Calculations on As on C's site next to interstitial C in C (space group Fd-3m) (charge 0, spin 1/2, about Cs symmetry, nucleus: As with 5 C at 1.79 to 2.01 Å, part of the defect, 2.41 Å from the atom with the most spin) with HSE06 (remark: its atoms moved far from the named sites) yield a quadrupole coupling eQVzz/h of ⁷⁵As of -38.5 MHz, a field-gradient asymmetry η of 0.37, a net spin on the atom (in its Voronoi cell) of 0.004 electrons and a net p spin on the atom (in its PAW sphere) of 0.002 electrons.
Calculations on the complex formed by S incorporated on the As sublattice and O incorporated on the As sublattice in ZB gallium arsenide (charge +1, spin 1/2, about Cs symmetry, nucleus: As with 4 Ga at 2.45 to 2.47 Å, 10.12 Å from the atom with the most spin) with DD-PBE0 on HSE06 geometries (remark: this charge is never the stable one; rough, as it's sensitive to the k-mesh) yield a quadrupole coupling eQVzz/h of ⁷⁵As of -9.67 MHz.